Calculated properties

| crystal | case | theory | remark | result |
|---|---|---|---|---|
| amorphous Al2O3 with a surface OH density of 7.2 nm⁻² | F atom (bonded to Al of the surface) of reacted SF4 (split into F2OS (with O from the slab, with no bond to the surface), HF (with H from the slab, with no bond to the surface) and F (on Al)), adsorption density 0.90 nm⁻² | PBEsol ΔSCF on r2SCAN+rVV10 geometries | not checked against measurements; one small patch, and a learned potential made the glass; the surface is metastable, as it has a lower form; other products may be lower | F 1s core-level shift vs. the mean of the 4 F atoms bonded to S in gas-phase SF4 -3.93 eV |
| Mo(110) slab with a p(2×1) array of O adatoms in threefold-coordinated hollows (½ monolayer) | F atom (bonded to C, and to Mo of the surface; one of 3 alike) of intact adsorbed hexafluorobutadiene, adsorption density 0.89 nm⁻² | RPBE ΔSCF on r2SCAN+rVV10 geometries | not checked against measurements; a bond of the surface opens | EB(F 1s) plus adsorbate-free surface work function, minus EB of F bonded to C in gaseous C4F6 (F–C 1.31 Å) -3.82 eV |
| bare Al(111) | F atom (bonded to C; F-C 1.38 Å; one of 4 alike) of intact adsorbed hexafluorobutadiene, coverage 0.91 per nm² | r2SCAN ΔSCF on r2SCAN+rVV10 geometries | not checked against measurements; at best metastable, as a reacted form is lower | EB(F 1s) plus adsorbate-free surface work function, minus EB of F bonded to C in gaseous C4F6 (F–C 1.31 Å) -4.87 eV; initial-state part of the F 1s shift (relative to F bonded to C in gaseous C4F6, F-C 1.31 Å, after adding the adsorbate-free surface's work function) -2.27 eV; final-state (screening) part of the F 1s shift (relative to F bonded to C in gaseous C4F6, F-C 1.31 Å, after adding the adsorbate-free surface's work function) -2.60 eV |
| bare Cu(111) slab | F atom (bonded to C; F-C 1.36 Å; one of 4 alike) of intact adsorbed hexafluorobutadiene, adsorption density 1.14 nm⁻² | RPBE ΔSCF on r2SCAN+rVV10 geometries | not checked against measurements | EB(F 1s) plus adsorbate-free surface work function, minus EB of F bonded to C in gaseous C4F6 (F–C 1.31 Å) -4.13 eV |
| hydroxylated m-HfO2(-111) termination (per nm²: 2.3 terminal OH, 2.3 μ-OH, 2.3 H2O) | F atom (bonded to C; one of 6 alike) of intact adsorbed hexafluoroacetylacetone (enol), adsorption density 0.76 nm⁻² | HSE06 ΔSCF on r2SCAN+rVV10 geometries | not checked against measurements; at best metastable, as a reacted form is lower; a bond of the surface opens | core-level F 1s binding-energy shift relative to F bonded to C in gaseous Hhfac, a mean over 6 such atoms -1.82 eV |
| Si0.5Ge0.5(100), with OH on each dimer's Si and H on its Ge, on alternate sides of the row | F atom (in C4F6; bonded to C; F-C 1.31 Å; one of 3 alike) of reacted hexafluorobutadiene (inserted into a surface Ge-Si bond), coverage 0.82 per nm² | HSE06 ΔSCF on r2SCAN+rVV10 geometries | not checked against measurements; one random arrangement of the alloy; other products may be lower; less sure, as electrons probably drifted into a level that the hole pulls down | F 1s core-level shift vs. the mean of the 6 F atoms bonded to C in gas-phase C4F6 -1.42 eV |
| pristine (-111) facet of m-ZrO2 | F atom (bonded to C; one of 5 alike) of intact adsorbed hexafluoroacetylacetone (enol), adsorption density 0.75 nm⁻² | PBEsol ΔSCF on r2SCAN+rVV10 geometries | not checked against measurements; at best metastable, as a reacted form is lower | core-level F 1s binding-energy shift relative to F bonded to C in gaseous Hhfac, a mean over 5 such atoms -1.40 eV |
| clean GaN(10-10) | F atom (bonded to N of the surface) of reacted SF6 (split into F3S (on N), F (on N) and 2 × F (on Ga)), adsorption density 1.01 nm⁻² | r2SCAN ΔSCF on r2SCAN+rVV10 geometries | not checked against measurements; other products may be lower; less sure, as electrons probably drifted into a level that the hole pulls down | chemical shift ΔEb of the fluorine 1s binding energy relative to fluorine bonded to sulfur in SF6 vapour -4.28 eV; screening contribution to the F 1s binding energy shift with respect to F bound to S in gaseous SF6 -3.18 eV |
| zinc-blende ZnS(110) at one H2S per top Zn, of which 1/3 have split into SH and H | F atom (in F5W; bonded to W; F-W 1.86 Å; one of 4 alike) of the adsorbed product of the step S-H* + WF6 → S-WF5* + HF, adsorption density 0.82 nm⁻² | r2SCAN ΔSCF on r2SCAN+rVV10 geometries | not checked against measurements; the surface is metastable, as it has a lower form; the product may have lower forms; less sure, as electrons probably drifted into a level that the hole pulls down | chemical shift ΔEb of the fluorine 1s binding energy relative to fluorine bonded to tungsten in WF6 vapour -3.41 eV; screening contribution to the F 1s binding energy shift with respect to F bound to W in gaseous WF6 -1.77 eV |
| gaseous carbon tetrafluoride (CF4) | F atom (bonded to C; one of 4 alike), isolated molecule | CCSD(T) with a fixed core hole on r2SCAN+rVV10 geometries | - | chemical shift ΔEb of the fluorine 1s binding energy relative to fluorine bonded to hydrogen in HF vapour 1.21 eV |
| (111)-oriented TiN with one NH on every N site of the next growth layer | F atom (bonded to Ti of the surface; one of 2 alike) of reacted ClF3 (split into ClF2 (on Ti) and F (on Ti)), adsorption density 1.08 nm⁻² | PBEsol ΔSCF on r2SCAN+rVV10 geometries | not checked against measurements; an idealized termination; other products may be lower | ΔEB(F 1s) + Φ(adsorbate-free surface), relative to the average over 3 F bonded to Cl in gaseous ClF3 -6.51 eV |
| bare θ-TaN(0001), ending in Ta | F atom (bonded to 3 Ta of the surface; one of 2 alike) of reacted MoF6 (split into F4Mo (on Ta) and 2 × F (on Ta)), adsorption density 1.12 nm⁻² | RPBE ΔSCF on r2SCAN+rVV10 geometries | not checked against measurements; the surface is metastable, as it has a lower form; other products may be lower | ΔBE(F 1s) vs. F bonded to Mo in MoF6(g) (adsorbate-free surface work function Φ added) -2.19 eV |